First-principles data

PBE0-D3(BJ)/SMD//B3LYP-D4 with no outer waters gives the aqueous conversion of [CoCl2(H2O)4] (octahedral, quartet) to [CoCl2(H2O)3] (trigonal bipyramidal, quartet) (balanced by liquid water) (remark: not checked against measurements) a standard ΔG at 25 °C of -7.5 kJ mol⁻¹.

PBE0-D3(BJ)/SMD//B3LYP-D4 with no outer waters gives the aqueous conversion of [WO2Cl(OH)2(H2O)]⁻ (distorted octahedral, singlet) to [WO2Cl(OH)2]⁻ (square pyramidal, singlet) (balanced by liquid water) (remark: not checked against measurements) a standard ΔG at 25 °C of -3.2 kJ mol⁻¹.

LC-ωPBE-D3(BJ)/SMD//B3LYP-D4 with no outer waters gives the aqueous conversion of [Cu(H3SiO4)2(H2O)4] (octahedral, doublet, ligand bound by 2 O, protonated at O ×6) to [Cu(H3SiO4)2(H2O)3] (square pyramidal, doublet, ligand bound by 2 O, protonated at O ×6) (balanced by liquid water; ligand, in any protonation state: silicate) (remark: not checked against measurements) a standard ΔG at 25 °C of -17.9 kJ mol⁻¹.

r2SCAN-D4/SMD//B3LYP-D4 with no outer waters predicts that the aqueous conversion of [Ge(C2O4)(OH)2(H2O)2] (octahedral, singlet, ligand bound by 2 carboxyl O) to [Ge(C2O4)(OH)2(H2O)] (trigonal bipyramidal, singlet, ligand bound by 2 carboxyl O) (balanced by liquid water; ligand, in any protonation state: oxalate) (remark: not checked against measurements) has a standard ΔG at 25 °C of -8.1 kJ mol⁻¹.

r2SCAN-D4/SMD//B3LYP-D4 with no outer waters predicts that the change from octahedral [MgCl(OH)(H₂O)₄] (S = 0) to trigonal bipyramidal [MgCl(OH)(H₂O)₃] (S = 0) in aqueous medium (balanced by liquid water) (remark: not checked against measurements) has a standard ΔG at 25 °C of 5.3 kJ mol⁻¹.

ωB97M-V/SMD//B3LYP-D4 with 12 explicit outer waters and a learned potential's vibrations gives the aqueous conversion of [Ni(C2H4N4)(OH)(H2O)4]⁺ (octahedral, triplet, ligand bound by 1 ring N, protonated at ring N) to [Ni(C2H3N4)(H2O)5]⁺ (octahedral, triplet, ligand bound by 1 ring N) (balanced by liquid water; ligand, in any protonation state: 3-amino-1,2,4-triazole) (remark: not checked against measurements; unsure by about 10 kJ/mol) a standard ΔG at 25 °C of 11.0 kJ mol⁻¹.

r2SCAN-D4/SMD//B3LYP-D4 with no outer waters gives the aqueous conversion of [MoCl3(OH)2(H2O)]⁻ (octahedral, triplet) to [MoOCl3(H2O)2]⁻ (octahedral, singlet) (balanced by liquid water) (remark: not checked against measurements) a standard ΔG at 25 °C of 43.1 kJ mol⁻¹.

ωB97M-V/SMD//B3LYP-D4 with no outer waters predicts that the transformation of the singlet [InF₄(H₂O)₂]⁻ octahedron into the singlet [InF₄(H₂O)]⁻ trigonal bipyramid with water as solvent (balanced by liquid water) (remark: not checked against measurements) has a standard ΔG at 25 °C of 10.4 kJ mol⁻¹.